DFT results

formula; symmetry; system; method; theoretical energy gap [eV]; experiment
fcc Ir(311) surface; Fm-3m, No. 225; film 13.9 angstroms in thickness; v2-sregTM; 0.0; bulk Ir (fcc, Fm-3m): band gap 0 eV (a metal, no gap)
YPt2Sn; -; (10-10) slab, thickness ~12 Å, Ni replacing the outermost Pt atoms; HSE; 0.0; -